Calculated properties

DFT (r2SCAN) predicts that an O atom (neighbours Zn at 1.94 Å (which has 4 O), Zn at 2.04 Å (4 O), In at 2.16 Å (5 O), In at 2.17 Å (6 O); 3.98 Å from the defect) at an O vacancy (charge 0; the missing O was bonded to 1 In, 1 Ga and 1 Zn; nearest metals Zn at 1.6 Å, Ga at 1.9 Å, In at 1.9 Å, Ga at 2.6 Å and Ga at 3.0 Å) in glassy InGaZnO4 (remark: not checked against measurements; a learned potential made the glass; with the core hole its sign may differ) has an initial-state O 1s binding-energy shift (relative to its element's mean in the defect-free film) of -0.64 eV and an initial-state O 1s binding-energy shift (relative to the same atom without the defect) of -0.26 eV.